ZrCr6P4 [P-6m2], neutral antisite Zr on the Cr sublattice (11-fold site), pure-element reservoirs, 33-atom supercell by r²SCAN (remark: doubtful: the cells may be in different spin or electronic states, so their differences needn't come from the stated change) → defect formation enthalpy ΔH_f -2.37 eV
ordered Hf0.5Ti0.5W7 [Cmmm], neutral missing W atom (site 6 of 6), pure-element reservoirs, 32-atom supercell by PBEsol → defect formation enthalpy ΔH_f 3.61 eV
Cd3Hg3S5Te [Cm], neutral antisite Te on the S sublattice (site 3 of 3), pure-element reservoirs, 36-atom supercell by r²SCAN (remark: doubtful: it includes the strain energy of another functional's geometry) → defect formation enthalpy ΔH_f 0.59 eV
Ba3CaMg2 [P4/mmm], neutral Mg vacancy, 24-atom cell, from the pure elements by r²SCAN+SOC (remark: doubtful: it includes the strain energy of another functional's geometry) → defect formation enthalpy ΔH_f 0.60 eV
Ca2IrCuN [P4/mmm], neutral B interstitial, 30-atom cell, from the pure elements by HSE06 (remark: doubtful: it includes the strain energy of another functional's geometry) → defect formation enthalpy ΔH_f 1.11 eV
Fe3Co4Ni5 [P-4m2], neutral Co-on-Ni antisite (site 3 of 3), 48-atom cell, from the pure elements by BEEF-vdW (remark: doubtful: it includes the strain energy of another functional's geometry) → defect formation enthalpy ΔH_f 0.16 eV
Ba3Pt7Pd2 [C2/m], neutral missing Pt atom (7-fold site), pure-element reservoirs, 36-atom supercell by r²SCAN → defect formation enthalpy ΔH_f 1.68 eV
Sc3Pt2Au [P4/mmm], neutral antisite Pt on the Au sublattice, pure-element reservoirs, 24-atom supercell by r²SCAN → defect formation enthalpy ΔH_f -0.76 eV
NbPdCu4 [F-43m], neutral antisite Cu on the Nb sublattice, pure-element reservoirs, 24-atom supercell by HSE06 (remark: doubtful: it includes the strain energy of another functional's geometry) → defect formation enthalpy ΔH_f 0.24 eV
La2Mn3RhP4 [P-4m2], neutral Rh-on-Mn antisite (site 3 of 3), 30-atom cell, from the pure elements by HSE06 (remark: doubtful: it includes the strain energy of another functional's geometry) → defect formation enthalpy ΔH_f -12.86 eV
FrInO2 [I-42d], neutral missing O atom, pure-element reservoirs, 32-atom supercell by SOGGA (remark: doubtful: it includes the strain energy of another functional's geometry) → defect formation enthalpy ΔH_f 3.00 eV
2H-tungsten telluride [P6_3/mmc], neutral native W interstitial, 24-atom supercell, Te-rich conditions by PET-MAD-S 1.6 (machine-learned potential) (remark: doubtful: it includes the strain energy of another functional's geometry) → defect formation enthalpy ΔH_f 3.16 eV
BeZnSeTe [Pmm2], neutral native Te interstitial, pure-element reservoirs, 32-atom supercell by LDA (remark: doubtful: it includes the strain energy of another functional's geometry) → defect formation enthalpy ΔH_f 2.10 eV
ordered SnS0.8Se1.2 [P3m1], neutral missing Se atom (site 2 of 6), pure-element reservoirs, 45-atom supercell by rVV10 (remark: doubtful: it relaxed to a cell whose proportions differ from the given one's by over 8%) → defect formation enthalpy ΔH_f 0.93 eV
ScPt2Zn3 [P6/mmm], neutral Zn vacancy, 36-atom cell, from the pure elements by LDA (remark: doubtful: it includes the strain energy of another functional's geometry) → defect formation enthalpy ΔH_f 1.78 eV
SrCa2CuF8 [P-1], neutral interstitial H atom, pure-element reservoirs, 36-atom supercell by r²SCAN → defect formation enthalpy ΔH_f 0.17 eV
ScIn3Ga2N6 [P3m1], neutral antisite Sc on the Ga sublattice (site 1 of 2), pure-element reservoirs, 36-atom supercell by LDA (remark: doubtful: it includes the strain energy of another functional's geometry) → defect formation enthalpy ΔH_f -2.77 eV
MgScCo4B4 [P4/mmm], neutral antisite Co on the B sublattice (site 2 of 2), pure-element reservoirs, 40-atom supercell by r²SCAN+rVV10 → defect formation enthalpy ΔH_f 2.72 eV
HfCoP [Pnma], neutral antisite Hf on the Co sublattice, pure-element reservoirs, 24-atom supercell by SOGGA (remark: doubtful: it includes the strain energy of another functional's geometry) → defect formation enthalpy ΔH_f 2.81 eV
BaYCuNiO5 [P4mm], neutral missing Cu atom, pure-element reservoirs, 36-atom supercell by r²SCAN → defect formation enthalpy ΔH_f 0.99 eV
NiAg2Al4 [I4mm], neutral missing Al atom (next to 4 Ni), pure-element reservoirs, 35-atom supercell by MACE-MPA-0 (machine-learned potential) → defect formation enthalpy ΔH_f 1.16 eV
cadmium sulphide [P1], neutral missing Cd atom (site 3 of 6), 36-atom supercell, Cd-rich conditions by HSE06 (remark: doubtful: it includes the strain energy of another functional's geometry) → defect formation enthalpy ΔH_f 5.30 eV
Co7Pd [P-6m2], neutral missing Co atom (site 1 of 3), 24-atom supercell, Co-rich conditions by PET-OMat-S (machine-learned potential) → defect formation enthalpy ΔH_f 1.86 eV
NbCoAl5 [P4/mmm], neutral Nb vacancy, 28-atom cell, from the pure elements by PET-OMat-S (machine-learned potential) → defect formation enthalpy ΔH_f 0.77 eV
Mo2Ru3Si3Ge2 [P2/m], neutral Si vacancy (next to 2 Ge, 2 Mo, 6 Ru and 4 Si), 30-atom cell, from the pure elements by HSE06 (remark: doubtful: it includes the strain energy of another functional's geometry) → defect formation enthalpy ΔH_f 1.21 eV
ScGeSbTe4 [Cm], neutral missing Sc atom (site 2 of 2), pure-element reservoirs, 42-atom supercell by vdW-DF-cx (remark: doubtful: it includes the strain energy of another functional's geometry) → defect formation enthalpy ΔH_f 4.01 eV
Pd5Al6 [C2/m], neutral antisite Pd on the Al sublattice (13-fold site), 33-atom supercell, Al-rich conditions by r²SCAN → defect formation enthalpy ΔH_f 2.55 eV
La2AuGa7 [P-4m2], neutral antisite Ga on the La sublattice, pure-element reservoirs, 30-atom supercell by HSE06 (remark: doubtful: it includes the strain energy of another functional's geometry) → defect formation enthalpy ΔH_f 3.72 eV
BaAl2S2Se2 [Cccm], neutral Se vacancy, 42-atom cell, from the pure elements by r²SCAN → defect formation enthalpy ΔH_f 3.66 eV
Sc3Zr3MnAs2 [P31m], neutral antisite Mn on the Sc sublattice, pure-element reservoirs, 27-atom supercell by PBEsol → defect formation enthalpy ΔH_f 1.90 eV
YGaO3 [C2/c], neutral Ga-on-Y antisite (site 1 of 2), 40-atom cell, from the pure elements by r²SCAN → defect formation enthalpy ΔH_f 5.01 eV
RbCrSe2 [R3m], neutral missing Se atom (site 1 of 2), pure-element reservoirs, 28-atom supercell by PET-OMat-S (machine-learned potential) → defect formation enthalpy ΔH_f 2.68 eV